DFT results

According to DFT-PBEsol, Pt$_2$PdNiSi$_4$ (Pm) (+2% isotropic strain within the (001) plane) has a calculated band gap of 0.00 eV.

According to DFT-PBE, GeSi$_3$O$_8$ (Immm) ([010], [100] shear strain component = +2.25%) has a calculated band gap of 3.86 eV.

According to DFT-r2SCAN, fluorite-type CoSi2 (Fm-3m) (-4.5% biaxial strain in the (001) plane) has a calculated band gap of 0.00 eV.

At the HSE06@PBE level, Cd4HgS2Te3 (Cm) (+2% biaxial strain in the (100) plane, other dimensions held) shows a calculated band gap of 0.69 eV.

At the DFT (LDA) level, ScSbSe2Te (R3m) shows a calculated band gap of 0.48 eV.

According to PBE+D3, Sn$_3$Ge$_3$As$_8$ (R3) (remark: doubtful: the gap is so narrow that the bands may be crossed or inverted) has a calculated band gap of 0.08 eV.

At the r2SCAN+rVV10 level, Hf$_2$TiNiSi$_4$ (Pm) shows a calculated band gap of 0.00 eV.

According to PBE0@PBE, cubic perovskite BiAlO$_3$ (Pm$\bar{3}$m) (at p = 2.5 GPa) has a calculated band gap of 3.59 eV.